Computed values

The (100) surface plane of baddeleyite-type TiO₂ (9.4 Å thin film) was studied in DFT-r2SCAN, where its ionization energy equals 7.91 eV. As measured, TiO2 (anatase, I41/amd) has an ionisation energy of 7.3 eV (valence band maximum relative to vacuum). The point defect V_Ga× in BaCaGa₄O₈ (Imm2, #44) (supercell size: 28 atoms, reference: pure elements) was studied in DFT (LDA) (remark: doubtful: it includes the strain energy of another functional's geometry), where its defect formation energy equals 10.20 eV.